Simulation summary

HSEsol run on CoC4N2H4Cl2, neutral antisite N on the C sublattice (NC) in a sheet, calculated in a cell of 26 atoms (remark: doubtful) finished: E_vac − E_CBM = 3.71 eV
r2SCAN meta-GGA run on CoPt2Ni2 [R3m], neutral Pt vacancy (next to 3 Ni and 9 Pt), 35-atom cell, from the pure elements finished: E_f = 1.09 eV
HSE06 hybrid DFT run on Sc6SiS5 [No. 12], (010) surface, 16.5 Å slab finished: calculated band gap = 0.00 eV
DFT (PBEsol) run on AgGa2Se4 [No. 111], Mn atom occupying an Ag lattice site (MnAg), 1 of 4 replaced finished: density of states N(E) averaged over approximately EF ± 0.4 eV = 0.370 states/eV per atom, spin polarization around the Fermi energy = 19.73 %, M_tot per cell = 3.692 μ_B, largest single-site spin moment (m_max) = 3.791 μ_B
HSE06 hybrid DFT run on Ba2FeNbO6 [No. 225] (remark: not the ground state) finished: net magnetization = 0.50 Bohr magnetons per atom
r2SCAN meta-GGA run on BaAu2GaGe [No. 67], In atom occupying a Ga lattice site (InGa), 1 of 6 replaced finished: substitution energy = 0.00 eV
r2SCAN meta-GGA run on Co4PdNi3 [No. 12] finished: density of states N(E) averaged over approximately EF ± 0.2 eV = 0.942 states/eV per atom, spin polarization around the Fermi energy = -70.31 %, largest single-site spin moment (m_max) = 2.030 μ_B
PET-OMat-S (machine-learned potential) run on NiPd3Pt4Bi8 [No. 164] finished: C44 = 28.89 GPa, max. Γ phonon freq. (computed cell) = 173.6 cm-1, excess enthalpy over a mechanical mixture of P-3m1 NiPtBi2 and P-3m1 PdPtBi2 = 7.292 meV per atom, Hill-averaged Poisson ratio = 0.379, polycrystalline longitudinal elastic wave velocity vl = 3.122 km/s, vt (polycrystal) = 1.379 km/s
HSE06 hybrid DFT run on La2CrO6 [No. 15], (001) surface, 8.0 Å slab finished: ionisation energy = 6.00 eV
DFT (PBEsol) run on Cu8Li5Zn [No. 12] finished: polycrystalline longitudinal elastic wave velocity vl = 4.632 km/s, vt (polycrystal) = 2.380 km/s, Debye characteristic temperature from elastic data = 347.7 K
r2SCAN meta-GGA run on Ti5Zn4Al [No. 123] (remark: doubtful; without LO-TO splitting) finished: highest optical phonon frequency at Γ = 321 cm-1
r2SCAN meta-GGA run on Ge2STe [P21/m], (010) surface, 4.0 Å film finished: calculated Eg (direct) = 0.746 eV